r²SCAN run on chalcopyrite AgGaSe2 finished: conduction-band effective mass = 0.10 m_0
optB88-vdW run on Hf2SnS6 (C2/m), sheet, 1 layer finished: conduction-band effective mass = 0.54 m_0
PBEsol run on Sr2HfTiO6 (I4/m, No. 87) (remark: doubtful) finished: conduction-band effective mass = 0.77 m_0
r²SCAN run on PtS2 (P-3m1, No. 164), sheet, 1 ML finished: conduction-band effective mass = 0.39 m_0
GLLB-SC run on W2Se3Te, sheet finished: conduction-band effective mass = 0.34 m_0
r²SCAN+D4 run on K4Br3Cl (Im-3m, No. 229) finished: conduction-band effective mass = 0.36 m_0
PBEsol run on Ga5PAs4 (R3m, No. 160) finished: conduction-band effective mass = 0.04 m_0
PBE+D3(BJ) run on In2SeS (P63mc, No. 186) finished: conduction-band effective mass = 0.11 m_0